[r2SCAN] tetragonal ThMgAl in I4/mmm, no. 139: modulus of rigidity = 42.5 GPa, Young's modulus E = 105 GPa
[PBE] PbFCl-type zirconium oxysulfide: modulus of rigidity = 86.4 GPa, Young's modulus E = 221 GPa
[r2SCAN] trigonal NiHfS2 in P3m1, no. 156, no spin: modulus of rigidity = 59 GPa, Young's modulus E = 153 GPa
[r2SCAN] monoclinic PdUO4 in P21/c, no. 14, no spin: modulus of rigidity = 41 GPa, Young's modulus E = 109 GPa
[r2SCAN] hexagonal GdNbN2 in P63/mmc, no. 194: modulus of rigidity = 154 GPa, Young's modulus E = 381 GPa
[r2SCAN] hexagonal Ti4SnB4S in P-6m2, no. 187: modulus of rigidity = 151 GPa, Young's modulus E = 355 GPa
[r2SCAN] monoclinic NaB3CN2 in Pm, no. 6, no spin: modulus of rigidity = 65 GPa, Young's modulus E = 161 GPa
[r2SCAN] rhombohedral Th4VS5 in R-3m, no. 166: modulus of rigidity = 47 GPa, Young's modulus E = 124 GPa
[r2SCAN] AuCu3-type ThSn3 in Pm-3m: modulus of rigidity = 29 GPa, Young's modulus E = 76 GPa
[r2SCAN] hexagonal ScCoSi in P63/mmc, no. 194: modulus of rigidity = 81 GPa, Young's modulus E = 198 GPa
[r2SCAN] monoclinic Y2CdO2Br4 in P21/m, no. 11: modulus of rigidity = 18 GPa, Young's modulus E = 44 GPa
[r²SCAN+U] Gd2Mo2O7 in I41/a: modulus of rigidity = 89.5 GPa, Young's modulus E = 233 GPa